Computed values

Within PBE0-D3(BJ)/SMD//B3LYP-D4, aqueous acid attack by H3O⁺ on cluster-modeled GaP (Ga(OH)2(H2O)-PH2) with hydrolytic Ga-P bond rupture (microsolvated by 2 additional H2O, c(etchant) = 1 mol/L, bond hydrolysis) (remark: this method missed its lab check; a structure keeps a stray imaginary mode; includes the metal's uptake of water; the metal may hold too few waters) is found to have a Gibbs energy of the intermediate relative to the separated reactants (with the bond whole and no new group other than water on the metal, 25 °C) of -12.2 kJ/mol.

Within ωB97M-V/C-PCM//B3LYP-D4, the cleavage of the Si–Br bond in the Si(SiH3)3–Br cluster model of halogen-etched silicon by HF2⁻ in aqueous solution (3 extra explicit H2O, [etchant] = 1 M, associative pathway) (remark: this method missed its lab check) is found to have a Gibbs energy of the intermediate relative to the separated reactants (adduct, 25 °C) of -31.8 kJ/mol and a Gibbs energy of the product complex relative to the separated reactants (25 °C) of -42.9 kJ/mol.

the aqueous cleavage of the Si-Si bond of SiH-Si at a corner of a ten-atom cage cut from silicon and capped with H, as on a (111) face (a cluster model of silicon) by HF (3 extra explicit H2O, [etchant] = 1 M, associative pathway) was studied in PBE0-D3(BJ)/SMD//B3LYP-D4 (remark: this method missed its lab check; a structure keeps a stray imaginary mode), where its Gibbs energy of the intermediate relative to the separated reactants (adduct, 25 °C) equals 84.0 kJ/mol.

Within DLPNO-CCSD(T)/CBS//B3LYP-D4 plus ωB97M-V/SMD solvation, the aqueous cleavage of the Si-C bond of Si(OSiH3)3-CH3 (a cluster model of a low-k organosilicate) by water (3 further explicit waters, in pure water, associative path) (remark: this method missed its lab check; a structure keeps a stray imaginary mode) is found to have a Gibbs energy of the intermediate relative to the separated reactants (adduct, 25 °C) of 114.7 kJ/mol.